First-principles data

formula; space group; case; functional; strain-induced change in total energy [meV per atom]; shear stress [GPa]
Ba6S5Te; C2/m; +4.5% shear, axes [001] and [010]; PET-MAD-S 1.6 (machine-learned potential); 5.202; 1.084